Al2 S1 Se2 [#8] by PBEsol+D3(BJ) -> mean electron mass 0.54 m_e
Co1 Ir1 Nb1 [#194], +2.4% strain applied along the [11$\bar{2}$0] axis by HSE (remark: without LO-TO splitting) -> top optical phonon 242 cm-1
Ag1 H6 Rh1 Tl2 [#164] by GGA-PBEsol -> calculated smallest direct gap 1.820 eV
Sc4N3 [Pm-3m] by HSE -> energy of formation -1.73 eV/atom
Ca1 Sb1 Sr1 [#139] by GGA-PBEsol -> bulk modulus 32 GPa
Au4 Hf1 [#87] by HISS -> lowest optical phonon at the zone centre (negative if imaginary) 78.92 cm⁻¹
Ta2W4Nb [R-3m] by r²SCAN (remark: without LO-TO splitting) -> top optical phonon 246 cm-1
Al2 In1 P2 Sb1 [#119], under 2 GPa pressure by r²SCAN -> change in volume -2.669 %